DFT results

According to r²SCAN, GaAu6Mg (space group P4/mmm, tetragonal) has an absorption cross section per unit volume of a small sphere in water from 400 to 700 nm of 23 μm²/μm³ and an absorption cross section per unit volume of a small sphere in water from 700 to 1350 nm of 2.7 μm²/μm³.
At the r²SCAN level, Ag2GaBS4 (space group I-4) shows a ∂E_g/∂p of 60.7 meV/GPa, a calculated band gap volume deformation potential of -4.90 eV, a calculated V(∂E_g^dir/∂V) of -4.61 eV and a bulk modulus (K) of 80.7 GPa.
At the r²SCAN+rVV10 level, YAgKCl6 (space group C2, monoclinic) shows a formation energy per atom of -1.9 eV atom⁻¹.
According to r²SCAN, LaMg3Ag2 (space group P6/mmm) has a DOS at the Fermi level of 0.63 per eV per atom.
At the r²SCAN level, K2Ru(SO4)2·6H2O (space group P2_1/c, monoclinic) shows a K_0 of 29 GPa.
At the r²SCAN level, OsYPO (space group P4/nmm, tetragonal) shows an Im ε_inter at ħω = 3 eV of 8.3 and an Im ε_inter at ħω = 5 eV of 4.5.
At the r²SCAN level, Ca2PN3 (space group Cmce, orthorhombic) shows a hole effective mass along [100] of 0.43 m_0, a hole effective mass along c of 1.1 m_0 and a hole mass along the b-axis of 9.6 m_0.
According to r²SCAN+rVV10, MgRbSbSe3 (space group P2_1/m, monoclinic) has an average volume of rubidium atoms by Bader partitioning of 28.6 Å^3, an average volume of magnesium atoms by Bader partitioning of 6.5 Å^3, an average volume of antimony atoms by Bader partitioning of 23.6 Å^3 and an average volume of selenium atoms by Bader partitioning of 40.3 Å^3.
According to r²SCAN+rVV10, Ba5ScS6 (space group C2/m) has an optical reflectivity R at 450 nm of 17 %, an optical reflectivity R at 550 nm of 13 %, an optical reflectivity R at 633 nm of 10 % and an optical reflectivity R at 650 nm of 10 %.
According to r²SCAN+rVV10, C10H12ClNO3S (space group P-1, triclinic) has an electron mass 6° off the [110] direction of 2.3 m_0, an electron mass 16° off the [1−1−1] direction of 7.4 m_0 and an electron m* at 15° relative to the a–b plane normal of 16 m_0.
At the r²SCAN level, Mn4Ti5Zr (space group P4/mmm, tetragonal) shows a number of 4d electrons per zirconium atom in filled states of 3.4, a centre of gravity of the occupied Zr 4d states with respect to the Fermi energy of -1.28 eV, a number of 3d electrons per titanium atom in filled states of 2.9, a centre of gravity of the occupied Ti 3d states with respect to the Fermi energy of -1.67 eV, a number of 3d electrons per manganese atom in filled states of 5.9 and a centre of gravity of the occupied Mn 3d states with respect to the Fermi energy of -1.78 eV.
According to r²SCAN, Ba2GaTaO6 (space group R-3m) has a B/G ratio of 2.02, a longitudinal wave velocity of 5.59 km s⁻¹, a S-wave velocity V_S of 3.05 km s⁻¹, an average elastic wave velocity v_m of 3.41 km s⁻¹, a T_Debye of 422 K and a minimum phonon thermal conductivity of 1.1 W/m·K.